First-principles data

HSE06 on r²SCAN geometries run on Zr_Mg-doped MgZnO2 (Pmc21) at 12.5% site fraction, 2.6×10²¹ Zr/cm³, ordered-alloy crystal, periodically repeated neutral dopant, fixed undoped r2SCAN cell, mirror-only (m) site, no spin–orbit coupling (remark: not checked against measurements; the host is distorted throughout the cell; another form is close in energy, and other methods may prefer it; the conduction band edge is ill-defined) finished: shift on doping of the lowest level into which the conduction band edge splits = -1.053 eV, spectral weight of the lowest level into which the conduction band edge splits = 69 %, shift on doping of the second-lowest level into which the conduction band edge splits = 1.339 eV, spectral weight of the second-lowest level into which the conduction band edge splits = 25 %
ωB97X-D3(BJ) run on the gas-phase reaction Mo(N(CH3)2)4 + cyclo[OSiH2OSiH2] → Mo(OSiH2OSiH2N(CH3)2)(N(CH3)2)3, second reactant: a molecular model of a siloxane ring of two Si; surface modeled: silica finished: reaction entropy at 298 K and 1 bar = -152.3 J/(mol K), zero-point contribution to the reaction enthalpy = 8.8 kJ/mol
LDA on r²SCAN+rVV10 geometries run on a shorted capacitor of wurtzite Al0.67Sc0.33N (0001) between Al(111) electrodes, 8 cation planes thick, ordered alloy with zigzag chains of the rarer cation, fcc Al strained to fit the film, abrupt single-domain model, polarized from bottom to top, with one N vacancy in the outermost layer at the top interface, one per 55 Å², neutral cell (remark: not checked against measurements; an electrode reconstructed) finished: vacancy formation energy (relative to N2 at 0 K, uncorrected) = 3.99 eV
DD-r²SCAN run on ZnTe [F-43m], Cl on Te's site, net spin 1 μB at charge 0 and 0 μB at charge -1 (remark: one charge is never the lowest (negative U)) finished: mass-weighted displacement ΔQ between the charge states (0/-1) = 16.75 amu^½ Å, largest displacement of an atom between the charge states (0/-1) = 1.38 Å
ωB97M-V/C-PCM//B3LYP-D4 run on silicon nitride wet-etch step in which water, aided by H2SO4, cleaves the Si-N bond of the model cluster Si(NHSiH3)2F-NHSiH3 in aqueous solution, microsolvated by 3 additional H2O, c(preassociated etchant) = 1 mol/L, associative path (remark: this method missed its lab check; another of the molecules may react from a side branch more easily; ωB97M-V's Si-N barriers are far below those from measured etch rates) finished: Gibbs energy barrier at 25 °C (largest rise from the reactants or any minimum reached first, even off the path) = 59.4 kJ/mol, log10 of the Eyring rate per bond in s⁻¹ (25 °C, 1 mol/L of preassociated etchant) = 2.4
optB88-vdW//rev-vdW-DF2 run on the reaction SiHCl3* → SiCl3* + H* on Si-terminated tetragonal MoSi2(112) precovered with 16.9 F per nm², 1.24 nm² cell (remark: the same calculation in rev-vdW-DF2 missed its lab check on clean surfaces' barriers; the layer has a lower arrangement that the search missed; the surface itself rearranges; the layer rearranges into a higher form than its reference, and a lower one may exist; may include a further rebuilding of the surface; further bonds break past the saddle) finished: energy of the transition state relative to the gas-phase reactant = 2.80 eV, energy of the transition state less that on the clean surface, both relative to the gas = 2.76 eV
DFT (LDA) run on perovskite cell of 8 BaTiO3 units with co-substitution of 1 Ba by La and 1 O by N, T = 0 K, single domain, strain fixed at the zero-stress geometry, most favorable configuration found, SG Cm, pseudocubic a ≤ b ≤ c (remark: the same calculation in r2SCAN+rVV10 missed its lab check; the cell is polar, so this may be a frozen ferroelectric's response) finished: lowest principal static permittivity = 73.6, middle principal static permittivity = 138, highest principal static permittivity = 196
DFT-r2SCAN run on Ar diffusion in the fcc Rh matrix, away from grain boundaries (remark: this method missed its lab check) finished: energy of the substitutional Ar above the most stable state of Ar there = 0.00 eV, energy of the pair of substitutional Ar and a vacancy on Rh sites above the most stable state of Ar there = 0.36 eV
HSE06 on r²SCAN geometries run on a-In–Ga–Zn–O with cation ratio In:Ga:Zn = 1:1:2, Ga atom (neighbours O at 1.82, 1.88 and 1.91 Å; nearest metal Zn at 2.89 Å; 4.85 Å from the defect) with the most spin in its sphere at an O vacancy (charge +1; the missing O was bonded to 2 Ga and 1 Zn; nearest metals Ga at 1.9 Å, Zn at 2.3 Å, Ga at 2.4 Å, Zn at 3.1 Å and Ga at 3.5 Å) (remark: a learned potential made the glass; this form is never the stable one in HSE06) finished: net s spin on the atom (in its PAW sphere) = 0.106 electrons, net p spin on the atom (in its PAW sphere) = 0.094 electrons, net d spin on the atom (in its PAW sphere) = 0.014 electrons
r²SCAN+rVV10 run on hydroxylated α-cristobalite SiO2(101) with 4.9 single silanols per nm², reaction O-Co(C5H5)* + H2 → O-CoH* + CpH (co-reactant's ligand exchange; following O-H* + CoCp2 → O-Co(C5H5)* + CpH; the grafted Co is bonded to one O and one OH of the surface), lateral cell area of 1.63 nm² (remark: the reference surface isn't in its lowest form) finished: zero-point correction to the activation barrier (from the adsorbed state) = -0.05 eV
G0W0@ωB97X-D3(BJ)//ωB97X-D3(BJ) run on gaseous TiEtCl2, name: dichloro(ethyl)titanium (remark: not checked against measurements) finished: binding energy of occupied level 13 (counted from the highest, with levels of like energy grouped) = 20.8 eV, binding energy of occupied level 14 (counted from the highest, with levels of like energy grouped) = 24.0 eV, binding energy of occupied level 15 (counted from the highest, with levels of like energy grouped) = 24.5 eV, binding energy of occupied level 16 (counted from the highest, with levels of like energy grouped) = 24.8 eV
DFT-r2SCAN run on interstitial C defect in the near-interface region of a SiO2/4H-SiC(1-100) stack, 1.2 Å into the amorphous SiO2 from interface 2, bonded to 1 C + 3 Si at charge +2, bonded to 4 Si at charge -2, Fermi level at the VBM of 4H-SiC, against graphite (remark: one site in one model; includes a wider rearrangement of the stack; the defect moves or rebonds away from this site; not converged with the cell's size; not checked against measurements) finished: formation energy (charge 0) = 2.52 eV
HSE06 ΔSCF on r²SCAN+rVV10 geometries run on clean In2O3(111) (bixbyite, space group Ia-3), F atom (bonded to Mo, and to In of the surface; one of 2 alike) of intact adsorbed MoF6, surface coverage 0.56 nm⁻² (remark: not checked against measurements; partly dissociated, with a bond stretched by over 18%; at best metastable, as a reacted form is lower; a bond of the surface opens) finished: core-level F 1s binding-energy shift (relative to F bonded to Mo in gaseous MoF6) = -4.20 eV
r²SCAN molecular dynamics run on bare (10-10)-oriented GaN surface, recoil ejection of N from the surface, PKA: outermost N with 3 N–Ga bonds to the surface, E_PKA = 8.135 eV, direction: outward normal, cell: 0.99 nm², temperature: 0 K, one trajectory finished: force pulling the N back (at 68.63 fs) = 0.45 eV/Å, force pulling the N back (at 87.64 fs) = 0.20 eV/Å
r²SCAN molecular dynamics run on β-Si3N4(0001) with 6.0 NH2 and 6.0 NH per nm², one impact of a neutral 50 eV Ar atom, incident along the normal, aimed at a point 0.1 Å from the highest Si atom, on a line that passes 0.52 Å from H 0.9 Å above the top and 0.98 Å from N at the top, slab at 0 K, depths below the host's highest atom, negative above it (remark: one trajectory, not a mean) finished: kinetic energy of the slab (at 0.8 fs) = 0.00 eV, kinetic energy of the slab (at 5 fs) = 0.00 eV, kinetic energy of the slab (at 9.2 fs) = 0.02 eV, kinetic energy of the slab (at 13.4 fs) = 0.69 eV, kinetic energy of the slab (at 17.9 fs) = 7.10 eV, kinetic energy of the slab (at 23.2 fs) = 11.64 eV
rev-vdW-DF2//r²SCAN+rVV10 run on initially bare GaAs(110), after adsorbing 13.3 Cl per nm², removal of one surface atom as GaCl3(g), 1.35 nm² cell (remark: not checked against measurements; a rebuilt layer, which a real surface needn't reach; an upper bound) finished: removal energy (at the easiest site found, with any ligands taken from the surface) = 0.79 eV